First-principles data

According to r2SCAN meta-GGA, an O vacancy holding two H in amorphous In-Ga-Zn oxide (In:Ga:Zn = 3:2:1) (EF at the CBM, chemical potentials referenced to ½O2 and ½H2) (remark: a learned potential made the glass; not checked against measurements) has a standard deviation of the formation energy over sites, charge state +2 of 0.44 eV and a standard deviation of the formation energy over sites, charge state 0 of 0.35 eV.
At the HSE06 hybrid DFT level, a gold-for-silicon substitution (Au_{Si}) in alpha-quartz silicon(IV) oxide in No. 154 (spin-1/2 center with charge 0 and roughly C1 symmetry) shows a N↑ − N↓ summed over all Au atoms of 0.28 electrons, a N↑ − N↓ summed over all O atoms of 0.73 electrons and a N↑ − N↓ summed over all Si atoms of -0.01 electrons.
According to ωB97M-V//ωB97X-D3(BJ), the gas-phase dissociation GeH2(NMe2)2⁺ → GeH2(NMe2)⁺ + NMe2 (remark: not checked against measurements) has a dissociation energy (T = 0 K) of 1.99 eV.
At the ωB97X-D3(BJ) level, gaseous ZrCpF3 (name: (cyclopentadienyl)trifluorozirconium) shows a shortest Zr–C bond length (central atom to ligand) of 2.499 Å, a max. central atom-ligand distance d(Zr-C) of 2.507 Å, a center–ligand internuclear distance R(Zr–F) of 1.918 Å, a ∠Cp–Zr–F of 113 ° and a bond angle ∠(F–Zr–F) of 106 °.
According to harmonic transition-state theory on RPBE//rev-vdW-DF2, the reaction Mo(cyclo[CCHCHCHCHCH])* → Mo* + cyclo[CCHCHCHCHCH]* on Mo(321) (remark: the barrier may be far too high, as the path may not begin at the reactant's lowest pose) has a log10 of the rate constant of the forward reaction in s⁻¹ at 200 °C of -3.2, a log10 of the rate constant of the forward reaction in s⁻¹ at 300 °C of -0.5, a log10 of the rate constant of the forward reaction in s⁻¹ at 400 °C of 1.5 and a log10 of the site-normalized backward rate constant in s⁻¹ at unit coverages, 300 °C of 2.5.
At the r2SCAN meta-GGA level, a Zn atom (bonded to 4 O; 3.79 Å from the defect) at an O vacancy (charge +2; the missing O was bonded to 1 In and 2 Ga; nearest metals In at 2.2 Å, Ga at 3.0 Å, Ga at 3.0 Å, Zn at 3.1 Å and Ga at 3.4 Å) in a-In–Ga–Zn–O with cation ratio In:Ga:Zn = 1:1:2 (remark: not checked against measurements; a learned potential made the glass; without the cell's charged background, about 0.2 eV higher per unit of positive charge; with the core hole its sign may differ) shows an initial-state Zn 1s core-level binding energy shift relative to the Zn average in the defect-free film of 0.20 eV and an initial-state Zn 1s core-level binding energy shift relative to the same atom in the defect-free structure of 0.18 eV.
At the scalar-relativistic MP2 level, the Li + Ni system (two neutral atoms in free space) (lowest electronic state obtained, classical binary collision, repulsive part of the potential only, energy in the centre-of-mass frame) (remark: not checked against measurements; less sure, as one determinant describes the pair poorly; far from CCSD(T), as second order isn't enough) shows a transport cross section at 100 eV of 1.41 Å², a transport cross section at 300 eV of 0.730 Å², a transport cross section at 1000 eV of 0.301 Å² and a transport cross section at 3000 eV of 0.117 Å².
According to HSE06 on r2SCAN geometries, an O atom (bonded to 2 In and 2 Ga; to 2 In and 1 Ga without the defect; 2.75 Å from the defect) at an O vacancy holding two H (charge 0; as two H on metals; the missing O was bonded to 1 In, 1 Ga and 1 Zn; nearest metals Ga at 1.7 Å, Zn at 1.8 Å, In at 2.7 Å, Zn at 2.8 Å and In at 3.5 Å) in a-InGaZnO4 at a low density of 5.24 g/cm³ (remark: such values missed their lab check; a learned potential made the glass) has a ¹⁷O C_Q of 2.36 MHz.